Calculated properties

compound & space group & theory & result \\
\hline
orthorhombic ZnGa2SnN4 & Pmm2 & r2SCAN meta-GGA & lowest optical-branch frequency at the BZ center (negative for an imaginary mode) 116.5 cm⁻¹; direction-averaged lattice contribution to the thermal conductivity at 300 K 54.87 W/(m K); orientation-averaged phonon thermal conductivity at 300 K for isotopically pure material 61.14 W/(m K) \\
MgZn2Se3 & P-4m2 & r2SCAN meta-GGA & ρ 4.545 g cm⁻³; avg. NN distance r_NN 2.486 angstrom; unit-cell parameter a 4.063 angstrom; cell length c 17.35 angstrom; avg. NN distance at the Se site (4 neighbors) 2.494 angstrom \\